Computed values

According to ωB97M-V/SMD//B3LYP-D4, the intermediate in the aqueous oxidation of the Si-Sb bond of SiF3-SbH2 (a cluster model of antimony-doped silicon) by H2O2 (3 further explicit waters, etchant at 1 mol/L, multistep oxidation; at this point: adduct) has a Si-Sb Wiberg bond order (bond to the leaving group) of 0.87, an intrinsic atomic orbital charge on the central Si of 1.64 e, an intrinsic atomic orbital charge on the leaving Sb of 0.10 e and a Si-O Wiberg bond order (new bond) of 0.52.